DFT results

Task: estimate the r2SCAN+rVV10 result for Hf₃Te₂Se₄ (P31m, #157).
Answer: magnetic moment 0.00 μB/atom

Q: What does r2SCAN+rVV10 give for Ag₃KRb₂P₂ (R-3m, #166)?
A: The magnetic moment is 0.00 μB/atom.

Q: What does rev-vdW-DF2 give for Te₄I (R-3m, #166)?
A: The magnetic moment is 0.00 μB/atom.

Q: What does r²SCAN give for Co4SiP3 (Pm) (remark: the magnetic order is undecided)?
A: The magnetic moment is 0.05 μB/atom.

Task: estimate the r²SCAN result for CoCaO₃ (Pnma, #62).
Answer: magnetic moment 0.20 μB/atom

Task: estimate the r2SCAN+rVV10 result for 2H-NbSe₂ (remark: the magnetic order is undecided).
Answer: magnetic moment 0.29 μB/atom

Task: estimate the r²SCAN result for V₅Si₂N₈ (P-6m2, #187) (remark: the magnetic order is undecided).
Answer: magnetic moment 0.04 μB/atom

Q: What does r²SCAN give for CoMnSe2 (P-4m2)?
A: The magnetic moment is 0.00 μB/atom.